Compound, Symmetry, Theory, Result
NaHg2F5, Cmcm, DFT (r2SCAN), cell volume per atom 18 A^3/atom
Gd1 K1 Mn1 Te3, Cmcm, DFT (r2SCAN), site-averaged Gd spin moment (incl. induced contributions) 6.99 μB; site-averaged Mn spin moment (incl. induced contributions) 4.85 μB
Ba1 F6 Pb1, R-3m, DFT (r2SCAN), ∂Eg/∂p 21.3 meV/GPa; calculated dE_g/d ln V -1.16 eV; calculated aV (lowest direct gap) -1.16 eV; K 54.4 GPa
MgPa2O6, Pnnm, DFT (r2SCAN), Vzz(Mg) -1.08 ×10²¹ V/m²; asymmetry parameter η of the Mg EFG tensor 0.59; size of the Mg NMR quadrupolar coupling CQ 5.20 MHz; highest Mg NQR frequency 1.47 MHz; Vzz(Pa) -23.4 ×10²¹ V/m²; asymmetry parameter η of the Pa EFG tensor 0.11
Ag1 Al1 Zn6, P4/mmm, DFT (r2SCAN), Drude plasma energy ħΩ_p 8.24 eV; r.m.s. Fermi speed 11.7 ×10⁵ m/s; ρ·λ 8.93 ×10⁻¹⁶ Ω m²; lowest free-carrier plasma energy 7.91 eV; ħω_p (max) 8.87 eV; best-axis ρλ 7.99 ×10⁻¹⁶ Ω m²
Ir1 Sn1 Ta6, Pm-3, DFT (r2SCAN), real part of the relative permittivity at 633 nm -5.4; dielectric loss factor ε″ at 633 nm wavelength 41
Ag3 Au1 Ga4 Sr2, P-4m2, DFT (r2SCAN), cell volume per atom 22 A^3/atom
Ag6 Cl14 Mn3, P3, r²SCAN+U, Mn–Cl nearest-neighbor distance 2.33 Å; Ag–Cl nearest-neighbor distance 2.54 Å
Cu1 Rh1, P4/nmm, DFT (r2SCAN), density of electronic states at εF 0.88 per eV per atom
K2 O6 Rb3 Re1, C2/m, DFT (r2SCAN), energy separation ΔE to the next valence band 0.00 eV
Cl3 I1 Pd1 Rb2, Amm2, hybrid DFT (HSE06), calculated minimum direct band gap 2.17 eV; calculated band gap including spin-orbit coupling 2.06 eV; calculated Eg^dir (with SOC) 2.10 eV
Rh5 V1, Cmmm, DFT (r2SCAN), real part of the relative permittivity at 633 nm -29; dielectric loss factor ε″ at 633 nm wavelength 48